Calculated properties

1. wurtzite GaN, point defect Be(Ga), charge 0, spin 1/2, about C3v symmetry, nucleus: Ga with 4 N at 1.95 Å, 2.98 Å from the atom with the most spin: PBEsol on HSE06 geometries ⁶⁹Ga nuclear quadrupole coupling eQV_zz/h 1.78 MHz, Voronoi spin population of the atom -0.002 electrons